BiKO2 (R-3m), at 15 gigapascals | PET-MAD-S 1.6 (machine-learned potential) | lowest zone-center optical phonon frequency (negative if imaginary) 80.27 cm^-1
Si8Ge7C (F-43m), ε_biax = +2% in the (001) plane | LDA | V/N 19.5 Å³ per atom
Al4Cu3NiTi4 (Pm), ε_biax = +0.75% in the (001) plane | PET-OMat-S (machine-learned potential) | V/N 14.7 Å³ per atom
WVN2 (Amm2), uniaxial [001] strain of -1.5% | PBEsol | longest N bond length in the first coordination shell 2.137 Å | average transverse strain 0.300 %
WNbSe4 (P-6m2) | rev-vdW-DF2 | D(E) averaged from about 0.2 eV below to about 0.2 eV above E_F 0.468 states/eV per atom
VNbLi2F6 (R3), shear strain of +1.12% between the [0001] and [11-20] directions | LDA (remark: doubtful) | electron effective mass 2.37 mₑ
ordered Si0.5Ge0.5 (Ama2), shear strain of +3% between the [001] and [010] directions | LDA | energy relative to the unstrained structure 4.295 meV/atom | shear stress 2.223 GPa
SnBaCs2Br5Cl (Amm2) | PBE | directionally averaged hole effective mass (harmonic mean) 0.345 mₑ